non-crystalline SiO2 carrying 4.1 OH per nm² of surface, C atom (in C6H16NSi; bonded to 3 H and Si; one of 2 alike) of the adsorbed product of the step O-H* + SiMe3(NEt2) → O-SiMe2(NEt2)* + CH4, surface coverage 0.69 nm⁻²
functional: r2SCAN ΔSCF on r2SCAN+rVV10 geometries
remark: not checked against measurements; one small patch, and a learned potential made the glass; the surface is metastable, as it has a lower form; the product may have lower forms
core-level C 1s binding-energy shift (relative to C bonded to 3 H and Si in gaseous SiMe3(NEt2)): 0.24 eV
initial-state part of the C 1s shift (relative to C bonded to 3 H and Si in gaseous SiMe3(NEt2)): 0.78 eV
final-state (screening) part of the C 1s shift (relative to C bonded to 3 H and Si in gaseous SiMe3(NEt2)): -0.54 eV

corundum (Al2O3), C–C complex (CO–CO), charge -2, atom: C with 4 Al at 1.89 to 2.05 Å and 1 C at 1.90 Å, part of the defect
functional: r2SCAN ΔSCF
remark: such values missed their lab check; less sure, as charge may have moved towards the hole
C 1s binding energy minus that of carbon substituting for aluminum in charge state +1: -11.90 eV
core-hole screening contribution to the C 1s binding-energy shift with respect to substitutional C_Al with charge +1: -0.89 eV

Ru(0001) with a quarter monolayer of atomic oxygen adsorbed at hcp hollows in a (2×2) arrangement, C atom (bonded to H, 2 C and Hf; one of 5 alike) of intact adsorbed HfCp(NMe2)3, surface coverage 0.99 nm⁻²
functional: RPBE ΔSCF on r2SCAN+rVV10 geometries
remark: not checked against measurements
core-level C 1s binding-energy shift (relative to C bonded to H, 2 C and Hf in gaseous HfCp(NMe2)3, after adding the adsorbate-free surface's work function): -0.28 eV

hydroxylated monoclinic HfO2(-111), with 2.3 terminal OH and 2.3 bridging OH per nm², C atom (in C4H13HfN2O; bonded to 3 H and N; one of 4 alike) of the adsorbed product of the step O-Hf(NMe2)3* + H2O → O-Hf(NMe2)2(OH)* + HNMe2 (earlier: Hf(NMe2)4 binds at O-H and loses NMe2 as HNMe2), coverage 0.76 per nm²
functional: PBEsol ΔSCF on r2SCAN+rVV10 geometries
remark: not checked against measurements; the product may have lower forms
ΔEB(C 1s) vs. C bonded to 3 H and 1 N in Hf(NMe2)4(g): -0.74 eV

Mo(110) (clean surface), C atom (in C2H5; bonded to 2 H and C, and to 3 Mo of the surface) of reacted EtI (split into C2H5 (on Mo) and I (on Mo)), surface coverage 0.89 nm⁻²
functional: r2SCAN ΔSCF on r2SCAN+rVV10 geometries
remark: not checked against measurements; other products may be lower
core-level C 1s binding-energy shift (relative to C bonded to 2 H, C and I in gaseous EtI, after adding the adsorbate-free surface's work function): -2.34 eV
initial-state part of the C 1s shift (relative to C bonded to 2 H, C and I in gaseous EtI, after adding the adsorbate-free surface's work function): 0.67 eV
final-state (screening) part of the C 1s shift (relative to C bonded to 2 H, C and I in gaseous EtI, after adding the adsorbate-free surface's work function): -3.01 eV

bare Rh(111), C atom (bonded to H, 2 C and Hf; one of 5 alike) of intact adsorbed HfCp(NMe2)3, coverage 1.01 per nm²
functional: RPBE ΔSCF on r2SCAN+rVV10 geometries
remark: not checked against measurements; the hole is probably overscreened in this small cell; a charge-transfer final state, so the main line may lie higher
core-level C 1s binding-energy shift (relative to C bonded to H, 2 C and Hf in gaseous HfCp(NMe2)3, after adding the adsorbate-free surface's work function): 0.22 eV

(111) face of silicon whose topmost atoms each carry a single hydrogen atom, C atom (in C2H5O2; bonded to H, 2 O and C) of reacted acetic acid (turned into C2H5O2 (with H from the slab, on Si)), surface coverage 0.87 nm⁻²
functional: PBEsol ΔSCF on r2SCAN+rVV10 geometries
remark: not checked against measurements; other products may be lower
C 1s XPS chemical shift referenced to the C atom bonded to C and 2 O in the free AcOH molecule: -2.59 eV